Formula  Space group  Case  Functional  Remark  Result
second TS in the aqueous Si-O bond-breaking reaction between H3PO4 and the Si(OH)F2-OSiH3 cluster model of SiO2  -  1 further explicit water, etchant at 1 mol/L, associative path; at this point: H transfer  B3LYP-D4/C-PCM  -  internuclear distance of the scissile Si–O bond to the leaving group 1.816 Å; abs(ν_imag) 532 cm-1
ordered In0.25Al0.75P  P-43m, no. 215  H on the P site (H(P)), ordered alloy  HSE06 hybrid DFT  -  highest stable charge state 2 e
gaseous Mo(CH3)2Cl2  -  -  ωB97M-V//ωB97X-D3(BJ)  the singlet is spin-contaminated, so the true gap may be twice this  singlet energy relative to the triplet 38.7 kJ mol⁻¹
amorphous Ga-Zn mixed oxide with a molar Ga-to-Zn ratio of 5:1  -  O atom (of a hydroxyl; neighbours Ga at 1.82 Å (which has 4 O), Ga at 1.85 Å (4 O); H at 1.089 Å; 1.09 Å from the defect) at an O vacancy with two H 2.7 and 4.2 Å away (charge +2; as one H on metal and a hydroxyl; the missing O was bonded to 3 Ga; the metals nearest to the vacant site are Ga at 2.0 Å, Ga at 2.1 Å, Ga at 2.4 Å, Ga at 2.8 Å and Ga at 3.4 Å)  r²SCAN ΔSCF  a learned potential made the glass; without the cell's charged background, about 0.2 eV higher per unit of positive charge  O 1s binding energy relative to the average for oxygen in the defect-free film 0.91 eV
bare Co(0001)  -  surface Co atom (bonded to 9 Co, and to N of the adsorbate; 0.3 Å above the adsorbate-free surface's top heavy atom) beside intact adsorbed NMe3, coverage 1.19 per nm²  r²SCAN+rVV10  -  shortest Co-Co bond distance 2.49 Å; longest Co–Co bond length 2.57 Å; bond length between surface Co and adsorbate N 2.19 Å
H_i in a-In-W-O (In:W = 5:1)  -  charge -1, hydroxyl O bonded to In at 2.13 and 2.18 Å, next O at 1.93 Å from H  r2SCAN meta-GGA  a learned potential made the glass; this method's wavenumbers just missed their lab check  O-H stretching mode frequency (harmonic) 3560 cm-1; d(O–H) 0.975 Å; Bader net charge on hydrogen 0.62 e
bixbyite Y2O3  -  Ca-Hf pair (Ca(Y)–Hf(Y)), charge -1, spin 1/2, on the Y site with 6 O at a mean 2.28 Å and the Y site with 6 O at a mean 2.28 Å, about C1 symmetry, nucleus: Y with 6 O at 2.24 to 2.38 Å, 3.8 Å from the atom with the most spin  HSE06 hybrid DFT  -  site spin magnetisation (Voronoi-cell integration) 0.147 electrons; net s-electron spin within the atom's projector augmented-wave sphere 0.007 electrons; local p-channel spin population (PAW-sphere projection) 0.023 electrons; d contribution to the site's PAW-sphere spin magnetisation 0.067 electrons; f-orbital spin population in the atom's PAW sphere 0.004 electrons
otherwise H-passivated InN(0001) slab with the 2×2 N-adatom structure  -  reaction Cl* → Cl(g) (desorption of a radical) at a surface In atom, 1.30 nm² simulation cell  HSE06-D3(BJ)//r²SCAN+rVV10  not checked against measurements  desorption energy 4.10 eV
dissociation of adsorbed SiFI3 into adsorbed SiFI2 and I on the Co/Si-terminated CoSi2(110) surface  -  -  harmonic transition-state theory on RPBE//rev-vdW-DF2  -  log10 of the reverse rate coefficient in s⁻¹ per surface site at 300 °C, for unit coverages of the reacting species -0.7; log10 of the fraction of gas-phase collisions with the surface that lead to reaction at 300 °C -8.6
wurtzite-phase Al0.67Sc0.33N (0001) layer between two grounded Ti-terminated TiN (111) contacts  -  8 cation planes thick, ordered alloy with zigzag chains of the rarer cation, rock-salt TiN strained to fit the film, single domain, with In in place of all the outermost cations at its top interface, polarized away from the top interface  r²SCAN+rVV10  not checked against measurements; the electrode is strained by up to 5.6%; an interface reacted  zero-field Pz of the mid-film structure (layered hexagonal reference) 104.2 μC cm⁻²; electric displacement field (D) at the film midplane 103.4 μC cm⁻²; out-of-plane strain at the film center relative to bulk with the same in-plane lattice parameters -0.1 %
InGaZnO4  P2/m, no. 10  Al-vacancy pair (Al(Ga)–V(Ga)), Ga and Zn ordered in rows, charge -3, C1 symmetry, further mode above the host's phonon bands: the only one, largest on an O with 1 Ga and 2 Zn as neighbours  r2SCAN meta-GGA  -  harmonic wavenumber 735 cm-1
ordered Mg0.125Zn0.875Se  F-43m, no. 216  K interstitial defect (K(i)), ordered alloy  DD-RSH-CAM  a lower state may be missing; this method missed its lab check  highest stable charge state 1 e; lower end of the stable charge-state range 0.00 e